SevenNet-0 (machine-learned potential) gives orthorhombic ScGaZnO4 (space group Imma) a formation energy of -2.35 eV/atom.
MACE-MPA-0 (machine-learned potential) predicts that rhombohedral NbSTe (space group R3m) (remark: doubtful: it includes the strain energy of another functional's geometry) has a formation energy of -0.70 eV/atom.
GGA-PBE gives orthorhombic Co11Zn6B6 (space group Pmmm) a formation energy of -0.18 eV/atom.
GGA-PBE gives TmMo2Ni10 (space group Immm) a formation energy of -0.16 eV/atom.
GGA-PBE gives rhombohedral ordered Sc0.5In0.25Al0.25N (space group R3m) (R3m order with 30% unlike pairs) a formation energy of -1.29 eV/atom.
r²SCAN gives Zn2SSe (space group R3m) a formation energy of -0.90 eV/atom.
MACE-MPA-0 (machine-learned potential) predicts that trigonal InGa2PAs2 (space group P3m1) has a formation energy of -0.29 eV/atom.
GGA-PBE gives orthorhombic PbPd3S4 (space group Pmmm) a formation energy of -0.27 eV/atom.
TPSS gives YSc2InN4 (space group R-3m) a formation energy of -1.37 eV/atom.
GGA-PBE predicts that rhombohedral ZnGeN2 (space group R3m) (remark: doubtful: it includes the strain energy of another functional's geometry) has a formation energy of 0.01 eV/atom.
GGA-PBE gives rhombohedral AgNaBr2 (space group R-3m) (remark: doubtful: it includes the strain energy of another functional's geometry) a formation energy of -1.00 eV/atom.
SevenNet-0 (machine-learned potential) predicts that Ta2O5 (space group I4/mmm) has a formation energy of -2.78 eV/atom. Experiment gives Ta2O5 (phase not stated) a formation enthalpy of -2090 kJ/mol (298 K).
GGA-PBEsol predicts that hexagonal Sr2AgAuBi2 (space group P-6m2) (remark: doubtful: it includes the strain energy of another functional's geometry) has a formation energy of -0.66 eV/atom.
GGA-PBEsol gives ZrV2Nb2N5 (space group Imm2) a formation energy of -1.27 eV/atom.
rev-vdW-DF2 gives hexagonal MoSeTe (space group P-6m2) a formation energy of -0.44 eV/atom.
MACE-MPA-0 (machine-learned potential) predicts that PbHfO3 (space group P4mm) has a formation energy of -2.73 eV/atom.
DFT-LDA predicts that trigonal Nb3TaC3Si (space group P3m1) (remark: doubtful: it includes the strain energy of another functional's geometry) has a formation energy of -0.66 eV/atom.
PBE+D3(BJ) gives tetragonal AgGaO2 (space group P4/mmm) a formation energy of -0.69 eV/atom.
rev-vdW-DF2 gives GeSn3O4 (space group Cm) a formation energy of -1.29 eV/atom.
r²SCAN gives hexagonal ZnAl2PbO6 (space group P-6m2) a formation energy of -1.64 eV/atom.
GGA-PBE predicts that Cu2Se (space group Cmcm) has a formation energy of -0.04 eV/atom. Experiment gives Cu2Se (phase not stated) a formation enthalpy of -59.4 kJ/mol (298 K).
revPBE predicts that rhombohedral Ti2Fe4InAs (space group R-3m) (remark: doubtful: it includes the strain energy of another functional's geometry) has a formation energy of -0.20 eV/atom.
PBE+D3(BJ) gives hexagonal TaWSe4 (space group P-6m2) a formation energy of -0.67 eV/atom.
DFT-LDA gives tetragonal YRh2Ge2 (space group I4/mmm) a formation energy of -0.94 eV/atom.
MACE-MPA-0 (machine-learned potential) gives tetragonal MoNi (space group P4/mmm) a formation energy of 0.01 eV/atom.
PBE+U predicts that FeNi2TeO6 (space group R3) has a formation energy of -1.40 eV/atom.
GGA-PBEsol predicts that a sheet of GeBiSbTe4 has a formation energy of -0.10 eV/atom.
GGA-PBE predicts that monoclinic ordered Hf0.75Zr0.25O2 (space group P2/m) (remark: doubtful: it includes the strain energy of another functional's geometry) has a formation energy of -3.42 eV/atom.
PET-MAD-S 1.6 (machine-learned potential) gives orthorhombic ordered In0.25Ga0.25Al0.5P0.75As0.25 (space group Amm2) (Amm2 order with 100% unlike pairs) a formation energy of -0.56 eV/atom.
r2SCAN+rVV10 predicts that rhombohedral SbTaC2 (space group R3m) has a formation energy of 0.51 eV/atom.
PBE+D3 predicts that trigonal ordered CdS0.25Se0.5Te0.25 (space group P3m1) (remark: doubtful: it includes the strain energy of another functional's geometry) has a formation energy of -0.56 eV/atom.
PET-OMAD-S (machine-learned potential) predicts that trigonal CaZn2AsBi (space group P3m1) has a formation energy of -0.42 eV/atom.